Computed values

Ir5 cluster on Mo(110), lowest flat-lying form | r²SCAN+rVV10 | shortest Ir-Ir internuclear distance in the cluster: 2.74 angstrom | distance to the nearest surface Mo atom: 2.43 angstrom | cluster charge by Bader (QTAIM) partitioning: -3.74 e | total Hirshfeld spin moment of the cluster: 0.0 μB | adhesion energy relative to the free cluster frozen in its supported geometry (positive = bound): 28.60 eV
amorphous SiO2 with 4.1 OH/nm², band of the O-H stretch of OH bonded to Si (2 modes per cell) at the reacting site before the step O-H* + SiMe3(NMe2) → O-SiMe2(NMe2)* + CH4, 1.5 nm² cell | r²SCAN+rVV10 (remark: one small patch, and a learned potential made the glass) | average length of the bonds undergoing the stretching vibration: 0.959 angstrom | Cartesian harmonic force constant k coupling the two atoms along their bond: 50.8 eV/Å²
gas-phase dissociative electron attachment e⁻ + Mo(MeCp)2 → Mo(MeCp) + MeCp⁻ | PBE0-D3(BJ)//ωB97X-D3(BJ) (remark: not checked against measurements) | thermodynamic threshold energy at 0 K: 3.81 eV
rutile TiO2, (110) film strained 25% of the way to the lattice of RuO2, space group Cmmm, the ideal rutile cell's axes a ≤ b | LDA (remark: the same calculation in PBEsol on the r2SCAN+rVV10 structure missed its lab check) | optical dielectric constant along the a axis: 7.56 | ion-clamped dielectric constant along b: 7.56 | high-frequency dielectric constant along c: 8.89
aqueous [CeF3(H2O)3], distorted octahedral, doublet | B3LYP-D4/C-PCM with no outer waters | length of the O–H bond to the most positive H atom: 0.971 angstrom | ZPE correction: 189.9 kJ/mol | Ce coordination number: 6
TiN (100), bare, reaction [C4H9S]* + Ru(tmm)(CO)3 → [C4H9S]Ru(tmm)(CO)2* + CO (Ru(tmm)(CO)3 = tricarbonyl(trimethylenemethane)ruthenium) at a full inhibitor layer of butanethiol (bound by BuSH → C4H9S* + ½ H2; 5.6 per nm²), 1.78 nm² cell | optB88-vdW//r²SCAN+rVV10 (remark: not checked against measurements; from a constrained structure, not a true saddle; the reference layer relaxed to a lower form) | apparent activation energy relative to the separated reactants: 4.70 eV
wurtzite AlN [P63mc], O on N's site next to a vacancy of Al, charge -2, Cs symmetry | RPBE at r²SCAN's lattice | ⟨d(O–Al)⟩ over 3 Al neighbors of the defect O: 1.827 angstrom
hydrogenated amorphous silicon nitride (SiN:H) with 20% H (modelled as Si44N62H26), reaction Si-H + NH3 → Si-NH2 + H2 of one molecule with one Si-H bond, at one 1.49 Å bond picked for a low product, with the attacked Si bonded to 1 H and 3 N, and the leaving H to 1 Si | r²SCAN on r²SCAN+rVV10 geometries (remark: barely checked against measurements; the glass is a bond-switching model; probably about 0.2 eV too low, to judge by coupled cluster on molecules) | barrier height ΔE‡ relative to the infinitely separated molecule and glass: 2.25 eV | reaction barrier measured from the molecule's most stable state beside the bond: 2.71 eV
the aqueous conversion of [Fe(C4H4O5)(H2O)4]⁺ (octahedral, sextet, ligand bound by 1 alcohol O and 1 carboxyl O, protonated at carboxyl O) to [Fe(C4H5O5)(OH)(H2O)3]⁺ (octahedral, sextet, ligand bound by 1 alcohol OH and 1 carboxyl O, protonated at carboxyl O and coordinated alcohol O), balanced by liquid water; ligand, in any protonation state: L-malate | ωB97M-V/SMD//B3LYP-D4 with 12 explicit outer waters and a learned potential's vibrations (remark: not checked against measurements; unsure by about 10 kJ/mol) | standard ΔG at 25 °C: 25.0 kJ/mol
third transition state in the aqueous oxidation of the Ga-P bond of Ga(OH)2(H2O)-PH2 (a cluster model of GaP) by H2O2 with H3O⁺, 3 further explicit waters, etchant at 1 mol/L, its parts already together, multistep oxidation; at this point: Ga-O forms | B3LYP-D4/C-PCM | d(Ga–P) for the bond to the leaving group: 2.354 angstrom | imag. freq. (abs. value): 50 cm⁻¹ | interatomic distance r(Ga-O) for the developing bond: 2.731 angstrom | angle of the bond being formed to the leaving-group bond: 74 degrees
LiGa [Fd-3m] | PBEsol + Boltzmann transport with electron-phonon scattering (remark: the same calculation in r2SCAN missed its lab check) | resistivity due to electron-phonon scattering at 295 K: 36.4 uOhm cm | carrier mean free path of the electrons at 295 K, as the ρλ product over the electron-phonon resistivity: 11.5 nm
gaseous CH2CNH, 10 Pa in 100 Pa of N2 | unimolecular rate theory on ωB97M-V//PBE0-D3(BJ) (remark: this method missed its lab check on main-group rates; faster routes may be missing) | log10(k_max / s⁻¹) for total one-step unimolecular decomposition at 100 °C, with k_max an upper bound: -27.0 | log10(k_max / s⁻¹) for total one-step unimolecular decomposition at 200 °C, with k_max an upper bound: -18.4 | log10(k_max / s⁻¹) for total one-step unimolecular decomposition at 300 °C, with k_max an upper bound: -12.8 | log10(k_max / s⁻¹) for total one-step unimolecular decomposition at 400 °C, with k_max an upper bound: -9.0 | lower bound on the temperature at which the total one-step unimolecular decomposition rate reaches 0.01 s⁻¹: 730 °C
wurtzite GaN [P63mc], Be on Ga's site, net spin 1 μB at charge 0 and 0 μB at charge -1 | DD-r²SCAN (remark: this level is far from its measurements; such values missed their lab check) | vertical photoluminescence energy for electron capture at charge 0: 1.72 eV | vertical photoionization energy for hole emission from charge state 0: 1.97 eV
amorphous InGaZnO4 of low density (5.24 g/cm³), Ga atom (bonded to 4 O; 2.70 Å from the defect) at an O vacancy holding one H (charge +1; as H on metal; the missing O was bonded to 2 Ga and 1 Zn; nearest metals Ga at 1.8 Å, Zn at 2.0 Å, Ga at 2.7 Å, Zn at 3.1 Å and Zn at 3.6 Å) | r²SCAN (remark: not checked against measurements; a learned potential made the glass; without the cell's charged background, about 0.2 eV higher per unit of positive charge; with the core hole its sign may differ) | initial-state contribution to the Ga 1s binding energy shift from the average over Ga atoms in the defect-free film: 0.53 eV | Ga 1s BE shift (initial state only, same atom, defective minus pristine): 0.51 eV
gaseous TiOF⁻, triplet, anion of: fluorooxotitanium | B2GP-PLYP-D3(BJ)//ωB97X-D3(BJ) (remark: the singlet is spin-contaminated, so the true gap may differ much; a ground state's spin is unsure) | electronic energy of the singlet state with respect to the triplet state: 0.11 eV
rutile SnO2 [P42/mnm], Al on Sn's site next to Sb on Sn's site, charge 0, atom: O with 1 Sb at 1.99 Å, 1 Al at 2.02 Å and 1 Sn at 2.09 Å, 2.0 Å from the defect | r²SCAN ΔSCF (remark: such values missed their lab check) | ΔEB(O 1s) relative to the perfect crystal: 0.08 eV | initial-state O 1s binding-energy shift with respect to the pristine crystal: 0.06 eV | final-state term of the O 1s CLS (referenced to the defect-free bulk): 0.02 eV
Hf2CuSb3 [P-4m2], r2SCAN structure | PBEsol + Boltzmann transport with a constant mean free path (remark: not checked against measurements) | [ρ(B) − ρ(0)]/ρ(0) (orbital, B ⊥ J, mean of three axes, Bλ = 100 T nm): 1.4 % | [ρ(B) − ρ(0)]/ρ(0) (orbital, B ⊥ J, mean of three axes, Bλ = 1000 T nm): 47 % | longitudinal orbital MR ratio [ρ(B) − ρ(0)]/ρ(0) at Bℓ = 100 T nm, three-axis mean: 0.53 % | longitudinal orbital MR ratio [ρ(B) − ρ(0)]/ρ(0) at Bℓ = 1000 T nm, three-axis mean: 7.6 %
*AlHF → *AlF + *H on the Al/Ni-terminated NiAl(110) facet | harmonic transition-state theory on optB88-vdW//rev-vdW-DF2 (remark: the same calculation in rev-vdW-DF2 missed its lab check on barriers) | log10 of the forward rate constant in s⁻¹ at 200 °C: 12.6 | log10 of the forward rate constant in s⁻¹ at 300 °C: 12.7 | log10 of the forward rate constant in s⁻¹ at 400 °C: 12.8 | log10 of the site-normalized backward rate constant in s⁻¹ at unit coverages, 300 °C: 11.3
reactant complex of the gas-phase reaction HfCpCl3 + Si(OCH3)(OSiH3)3 → Hf(CH3O)CpCl2 + SiCl(OSiH3)3, singlet; second reactant: a molecular model of a methoxy group; surface modeled: silica | ωB97X-D3(BJ) | entropy with respect to the infinitely separated reactants (298 K, 1 bar): -267.0 J/(mol K) | d(Hf–O) of the additional bond between the reactants: 2.36 angstrom | MBO(Hf–O) for the additional bond between reactants 1 and 2: 0.24 | total Hirshfeld charge of the reactant 1 fragment: -0.15 e
thermally activated (plasma-free) ALD of WSi2 on tetragonal WSi2(112) with Si termination, half-cycles in the order WCl5, SiH3Cl, doses: 10 Pa for 2 s then 100 Pa for 10 s, with 5 s purges | a mean-field microkinetic model on rev-vdW-DF2 (worse than guessing on published processes) (remark: this model missed its lab check; some by-products' volatility is assumed; whether it grows is reversed if a metal atom can join or leave the film with one halogen; saturation is unsure, as dense layers rebuild the surface; no growth of WSi2; that may be false, as this functional puts deposition too far uphill) | net growth per cycle (GPC) of Si at 100 °C: 0.00 atoms/nm² | net growth per cycle (GPC) of W at 100 °C: 0.00 atoms/nm² | net growth per cycle (GPC) of Si at 200 °C: 0.00 atoms/nm² | net growth per cycle (GPC) of W at 200 °C: 0.00 atoms/nm²
coherent epitaxial Re film on Au(110) | RPBE (remark: the same calculation in r2SCAN+rVV10 missed its lab check on wetting; includes a change of the substrate itself; a form with a torn or sheared substrate is lower) | wetting energy per atom for monolayer 1 (relative to unstrained bulk metal, negative if wetting is favorable): 3.15 eV | energy per atom to add ML 2, referenced to strain-free bulk metal: -0.22 eV | γ(1 ML/substrate) − γ(bare substrate), with μ_metal = E_bulk: 4.05 J/m² | Eb(1 ML) = (E_slab + N E_atom − EML/slab)/N: 3.90 eV | first-monolayer subsurface energy relative to the surface overlayer, per atom (negative if burial is favoured): -0.79 eV
hydrogen interstitial near the heterointerface of an amorphous HfO2 film on amorphous In3GaZn2O8, 3.0 Å into the amorphous In3GaZn2O8 from interface 1, bonded to 1 O at charge +1, bonded to 1 Ga + 1 In at charge -1 | HSE06 (remark: one site in one model) | net spin moment, q = -1: 0.00 μB | nearest-neighbor distance of the H atom, to Ga, charge state -1: 1.604 angstrom | q_IAO(H), charge state -1: -0.19 e
cleavage of the GaBr–Br bond in gas-phase GaBr2 | B2GP-PLYP-D3(BJ)//ωB97X-D3(BJ) (remark: not checked against measurements) | BDE at 0 K: 1.56 eV
gaseous GaMe2(acac), name: (acetylacetonato)dimethylgallium | ωB97M-V without VV10//ωB97X-D3(BJ) (remark: not checked against measurements) | mean static electronic polarizability ⟨α⟩: 18.4 Å^3